Calculated properties

[ωB97M-V//ωB97X-D3(BJ)] gas-phase dissociative ionization e⁻ + P(NH2)(NHtBu)2 → P(NHtBu)2 + NH2⁺ + 2 e⁻ (remark: not checked against measurements): 0 K thermochemical limit for the reaction = 14.58 eV
[CCSD(T)//ωB97X-D3(BJ)] the gas-phase dissociative electron attachment e⁻ + BCl2(NEt2) → BCl(NEt2)⁻ + Cl (remark: not checked against measurements): 0 K thermochemical limit for the reaction = 4.51 eV
[CCSD(T)//ωB97X-D3(BJ)] the gas-phase dissociative electron attachment e⁻ + Y(tBu)Cl2 → YCl2⁻ + tBu (remark: not checked against measurements): 0 K thermochemical limit for the reaction = 0.95 eV